compound	symmetry	functional	mean linear thermal expansion coefficient at 300 K (full QHA, PBEsol) [×10⁻⁶ K⁻¹]	magnitude ratio of negative to positive mode contributions to the CTE at 300 K (PBEsol) [%]
Ga6 P8 Y1 Zn2	R-3m	DFT-PBEsol	6.3	18